At the GGA-PBEsol level, SbTeSe (C2/m) shows a calculated band gap of 0.00 eV. According to HSE06, CdHgS2 (P3m1) (3/3 SL) has a calculated band gap of 0.86 eV. At the DD-RSH-CAM level, GaSeF (P21/m) shows a calculated band gap of 4.54 eV. According to HSE06, RbZnInBr6 (P312) has a calculated band gap of 3.91 eV.